Simulation summary

| Compound | Space group | System | Theory | Remark | Result |
|---|---|---|---|---|---|
| BaYCrNiO5 | P4mm | - | PET-OMat-S (machine-learned potential) | - | Hill-averaged shear modulus GH 62.30 GPa; E_VRH 161.3 GPa; elastic modulus C11 252.5 GPa; elastic modulus C12 134.8 GPa; elastic modulus C13 62.00 GPa; elastic modulus C33 191.5 GPa |
| indium gallium phosphide (InGaP₂) | #25 | - | r2SCAN | doubtful: the cell is unstable against strain in DFT | Hill-averaged shear modulus GH 25.44 GPa; E_VRH 68.67 GPa; VRH Poisson's ratio 0.350; speed of sound (longitudinal, polycrystalline) 4.517 km s⁻¹; aggregate shear-wave velocity VS 2.171 km s⁻¹; Debye temperature ΘD from the average sound velocity 272.5 K |
| rubidium cadmium bismuth bromide (RbCdBiBr₆) | #149 | keeping the CsCdBiBr₆ lattice | PET-OMAD-S (machine-learned potential) | - | Hill-averaged shear modulus GH 3.83 GPa; E_VRH 10.07 GPa; elastic modulus C11 18.64 GPa; elastic modulus C12 9.12 GPa; elastic modulus C13 4.61 GPa; elastic modulus C33 11.42 GPa |
| sodium calcium gallium oxide (NaCa₂GaO₄) | #121 | - | MACE-MPA-0 (machine-learned potential) | doubtful: it relaxed to a cell whose proportions differ from the given one's by over 8% | Hill-averaged shear modulus GH 21.45 GPa; E_VRH 57.42 GPa; elastic modulus C11 111.9 GPa; elastic modulus C12 47.75 GPa; elastic modulus C13 56.57 GPa; elastic modulus C33 52.85 GPa |
| MoIrAu intermetallic | #11 | keeping the MoIrNi lattice | MACE-MPA-0 (machine-learned potential) | - | Hill-averaged shear modulus GH 183.3 GPa; E_VRH 494.7 GPa; VRH Poisson's ratio 0.349; speed of sound (longitudinal, polycrystalline) 6.337 km s⁻¹; aggregate shear-wave velocity VS 3.052 km s⁻¹; Debye temperature ΘD from the average sound velocity 427.5 K |
| Ti₄FeCo₃ intermetallic | #123 | - | EAM (force field) | - | Hill-averaged shear modulus GH 37.40 GPa; E_VRH 102.5 GPa; elastic modulus C11 143.9 GPa; elastic modulus C12 125.9 GPa; elastic modulus C13 126.8 GPa; elastic modulus C33 141.6 GPa |
| Ba₂Ag₂SnSe₄S | #8 | - | PET-OMAD-S (machine-learned potential) | - | Hill-averaged shear modulus GH 16.99 GPa; E_VRH 45.61 GPa; VRH Poisson's ratio 0.342; speed of sound (longitudinal, polycrystalline) 3.371 km s⁻¹; aggregate shear-wave velocity VS 1.651 km s⁻¹; Debye temperature ΘD from the average sound velocity 187.6 K |
| SrPbSSe | #160 | keeping the SrCaSSe lattice | MACE-MPA-0 (machine-learned potential) | - | Hill-averaged shear modulus GH 29.64 GPa; E_VRH 77.02 GPa; elastic modulus C11 101.8 GPa; elastic modulus C12 36.31 GPa; elastic modulus C13 52.57 GPa; elastic modulus C33 88.57 GPa |
| potassium cadmium zinc fluoride (K₂CdZnF₆) | #225 | - | PET-MAD-S 1.6 (machine-learned potential) | - | Hill-averaged shear modulus GH 28.53 GPa; E_VRH 75.80 GPa; elastic modulus C11 135.6 GPa; elastic modulus C12 42.69 GPa; elastic modulus C44 20.35 GPa; VRH Poisson's ratio 0.329 |
| C₁₃H₆F₄O₄S | #19 | - | rVV10 | - | Hill-averaged shear modulus GH 5.89 GPa; E_VRH 15.59 GPa; VRH Poisson's ratio 0.323 |
| MgCdZnS3 | P63mc | - | MACE-MPA-0 (machine-learned potential) | - | Hill-averaged shear modulus GH 19.46 GPa; E_VRH 52.35 GPa; elastic modulus C11 83.60 GPa; elastic modulus C12 45.68 GPa; elastic modulus C13 37.22 GPa; elastic modulus C33 101.4 GPa |
| Ag3Al5 | Cm | - | EAM (force field) | - | Hill-averaged shear modulus GH 29.31 GPa; E_VRH 80.03 GPa; VRH Poisson's ratio 0.365; speed of sound (longitudinal, polycrystalline) 4.917 km s⁻¹; aggregate shear-wave velocity VS 2.266 km s⁻¹; Debye temperature ΘD from the average sound velocity 297.5 K |
| titanium molybdenum nitride (TiMo₃N₄) | #10 | - | PET-MAD-S 1.6 (machine-learned potential) | - | Hill-averaged shear modulus GH 167.0 GPa; E_VRH 414.4 GPa; VRH Poisson's ratio 0.241; speed of sound (longitudinal, polycrystalline) 7.739 km s⁻¹; aggregate shear-wave velocity VS 4.522 km s⁻¹; Debye temperature ΘD from the average sound velocity 694.0 K |
| Cd₃Zn₄S₃Te₄ | #160 | - | Stillinger-Weber (force field) | - | Hill-averaged shear modulus GH 27.24 GPa; E_VRH 72.06 GPa; elastic modulus C11 110.3 GPa; elastic modulus C12 51.79 GPa; elastic modulus C13 44.85 GPa; elastic modulus C33 106.0 GPa |
| ruthenium tungsten germanide (Ru₃WGe₄) | #146 | - | PET-OMat-S (machine-learned potential) | - | Hill-averaged shear modulus GH 69.41 GPa; E_VRH 184.1 GPa; elastic modulus C11 284.0 GPa; elastic modulus C12 122.6 GPa; elastic modulus C13 114.8 GPa; elastic modulus C33 315.0 GPa |
| LaBi₂ intermetallic | #64 | - | SevenNet-l3i5 (machine-learned potential) | - | Hill-averaged shear modulus GH 14.62 GPa; E_VRH 39.83 GPa; relative energy E_rel (reference: Cmcm structure) 24.65 meV/atom; VRH Poisson's ratio 0.362; speed of sound (longitudinal, polycrystalline) 2.726 km s⁻¹; aggregate shear-wave velocity VS 1.266 km s⁻¹ |